Calculations on C$_{2}$Hf$_{3}$N$_{5}$Ti$_{4}$ (space group R3m) with PET-OMat-S (machine-learned potential) yield an elastic constant C44 of 170.0 GPa and a Poisson's ratio (Hill average) of 0.233.

Calculations on the (100) surface of Al$_{5}$Pd$_{2}$Zr (space group I4/mmm) (thickness t = 8.2 Å) with optB88-vdW yield a density of states within about 0.2 eV of the Fermi level of 0.446 states/eV per atom.

Calculations on MgRu$_{2}$Sc$_{3}$ (space group P4/mmm) with HISS yield a density of states within about 0.4 eV of the Fermi level of 0.445 states/eV per atom.

With optB88-vdW, we obtain for Ge on the Bi site (GeBi) in BiLaO$_{6}$Ru$_{2}$ (space group R3) (substitution level 1/4) (remark: doubtful: the average over energy may be far from the value at the Fermi level itself, and can even change the other way) a density of states within about 0.4 eV of the Fermi level of 0.743 states/eV per atom.

Calculations on PdSi$_{2}$Ti (space group P4/mmm) with DFT-r2SCAN yield a formation energy of -0.47 eV per atom.

With HISS, we obtain for the (010) surface of CoPSc (space group Pnma) (thickness t = 7.4 Å) a theoretical band gap of 0.73 eV.

With DFT-HSE06, we obtain for a neutral missing Zn atom (VZn) (site 1 of 3) in LaZn$_{4}$ (space group Cmcm) (periodic cell with 30 atoms) a density of states within about 0.4 eV of the Fermi level of 0.504 states/eV per atom.

Calculations on Ag$_{4}$Br$_{8}$CdHg (space group Amm2) with GFN1-xTB (tight binding) yield an electron effective mass of 0.73 electron masses.